First-principles data

## cuprous chromite (space group R-3m)
r²SCAN+U, quasi-harmonic to first order results
c-axis thermal expansion coefficient at 300 K (r2SCAN+U): 1.1 10⁻⁶/K